Co4 Ir4 Rh1 Ti3 [P2/m]
functional: mBEEF
remark: doubtful: it includes the strain energy of another functional's geometry
energy of mixing from Ti3RhCo8 and Ti3RhIr8 in the P2/m structure: -20.42 meV/atom

Ba3Lu2O6 [I4/mmm]
functional: r2SCAN
hole mass (harmonic mean over directions): 1.551 m_e

Pd3 Rh1 Zr8 [P4/mmm]
functional: r2SCAN
density of states within about 0.4 eV of the Fermi level: 0.712 states/eV per atom

Ga1 In3 N4 [Cm], neutral native gallium interstitial, simulation box of 32 atoms
functional: HSE06
calculated widest gap near the Fermi level: 0.494 eV
calculated gap between filled and empty levels: 0.000 eV

Ba2LaRuO6 [P-1], Sr substituting for Ba, 1 in 6
functional: r2SCAN
remark: not the ground state
net spin moment of the cell: 9 μB
largest spin moment on one atom: 1.823 μB

Co1 Ga6 Ni2 Ru3 [I4mm]
functional: PET-OMat-S (machine-learned potential)
shear modulus (Hill average): 70.24 GPa
Young's modulus (Hill average): 185.5 GPa
highest zone-centre vibration of the computed cell: 251.1 cm⁻¹
energy of mixing from Co2NiGa3 and Ru2NiGa3 in the P4/mmm structure: -0.865 meV/atom
Poisson's ratio (Hill average): 0.320
longitudinal speed of sound in a polycrystal: 5.302 km/s

Ir3 Nb1 [Pm-3m], scandium dopant on a niobium site, 1 out of 8
functional: vdW-DF-cx
remark: doubtful: it includes the strain energy of another functional's geometry
substitution energy: -0.55 eV

Mg2 Pd3 Si1 [R-3m], neutral silicon vacancy, simulation box of 24 atoms
functional: r2SCAN
mean outward shift of the defect site's first shell of neighbours: 0.016 Å
largest shift of a host atom: 0.057 Å

Ag1 Au4 In1 [C2]
functional: SevenNet-l3i5 (machine-learned potential)
formation energy: -0.11 eV/atom

Al3 Pd2 Pt1 Zr3 [P31m]
functional: SG4
density of states within about 0.4 eV of the Fermi level: 0.653 states/eV per atom

C4 Si3 Ti1 [Amm2], neutral lithium interstitial, simulation box of 64 atoms
functional: PBEsol
calculated widest gap near the Fermi level: 1.332 eV
calculated gap between filled and empty levels: 0.000 eV

Ca4 F5 H3 [P-43m]
functional: PBEsol
hole mass (harmonic mean over directions): 2.074 m_e
shear modulus (Hill average): 38.81 GPa
Young's modulus (Hill average): 98.28 GPa
highest zone-centre vibration of the computed cell: 967.7 cm⁻¹
median energy of the optical transitions: 9.516 eV
energy of mixing from CaF2 and CaH2 in the Fm-3m structure: 5.980 meV/atom

C2 Cr1 O6 Tl1 [R-3], neutral native chromium interstitial, simulation box of 30 atoms
functional: AM05
net spin moment of the cell: 15 μB
largest spin moment on one atom: 4.043 μB

Ge1 S1 Se7 Sn3 [Cm], 2D slab, 2 ML
functional: HSE06+D3
calculated band gap: 1.22 eV

Ag3 Ga3 Mg1 [R-3]
functional: PBEsol
density of states within about 0.4 eV of the Fermi level: 0.242 states/eV per atom
shear modulus (Hill average): 27.53 GPa
Young's modulus (Hill average): 72.86 GPa
elastic constant C11: 93.76 GPa
elastic constant C12: 37.21 GPa
elastic constant C13: 49.51 GPa

(110)-oriented orthorhombic Ti₃Sn surface, thickness t = 15.0 Å
functional: PBEsol
surface energy: 1.75 J/m2

(101)-oriented Ir2 V1 surface [I4₁/amd], thickness t = 3.7 Å
functional: LDA
net magnetic moment: 0.00 μB/atom

Fe2 Ge1 Mn1, (110) slab, t ≈ 8 Å, outermost Fe atoms replaced with Co
functional: r2SCAN
remark: doubtful
work function: 4.53 eV

Be4Fe3RuSi4 [Imm2]
functional: HSE06
calculated band gap: 1.16 eV

S7 Ta1 Te1 W3 [P3m1], neutral native sulfur interstitial, simulation box of 36 atoms
functional: HSE06+D3(BJ)
remark: doubtful: the cells may differ in a second way, such as a distortion that only some of them made, so their differences needn't come from the stated change
density of states within about 0.4 eV of the Fermi level: 0.174 states/eV per atom

Au1 Sb5 Ti10 [C2], neutral antimony vacancy (next to 2 Au and 8 Ti), relative to the pure elements, supercell of 32 atoms
functional: PBEsol
formation energy: 3.15 eV

(11-20)-oriented K6 O2 Se1 surface [P-31m], thickness t = 10.3 Å
functional: LDA
calculated smallest direct gap: 0.938 eV

(001)-oriented Cr1 Rh2 surface [I4₁/amd], thickness t = 22.6 Å
functional: PET-OMat-S (machine-learned potential)
surface energy: 2.52 J/m2

Ge1 Si2 Sn1 [Imm2], bismuth dopant on a tin site, 1 out of 8
functional: vdW-DF2
density of states within about 0.4 eV of the Fermi level: 0.174 states/eV per atom

(100)-oriented Ba1 Ga1 surface [I4/mmm], thickness t = 14.6 Å
functional: r2SCAN
density of states within about 0.2 eV of the Fermi level: 0.954 states/eV per atom

Br1 Cl2 Tl1 [Cm], 2D slab, 2 ML
functional: HSE06+D3
mean distance to the nearest neighbour: 2.633 Å
height between the outermost atoms: 9.461 Å
mean spacing of the layers: 6.377 Å

scheelite-type ScVO4 [I41/a], W substituting for V, 1 in 8
functional: r2SCAN
lattice constant a: 4.877 Å
lattice constant c: 10.59 Å
mean distance from the doped site to its 4 nearest neighbours: 1.793 Å
change in volume per atom: 0.755 %

GaBiSe2Te [P3m1]
functional: rev-vdW-DF2
density of states within about 0.4 eV of the Fermi level: 0.155 states/eV per atom

YScSe2 [R3m], (11-20) surface, 5.7 Å film
functional: PBEsol
work function: 3.19 eV

C1 N2 Nb3 [R32], antimony dopant on a niobium site (site 1 of 2), 1 out of 24
functional: MVS
density of states within about 0.4 eV of the Fermi level: 0.353 states/eV per atom

(110)-oriented Cr4 V5 surface [I4/mmm], thickness t = 6.1 Å
functional: mBEEF
density of states within about 0.2 eV of the Fermi level: 1.157 states/eV per atom

Au3 In1 Pd1 [C2/c]
functional: r2SCAN
lattice constant a: 4.095 Å
lattice constant b: 21.55 Å
lattice constant c: 3.968 Å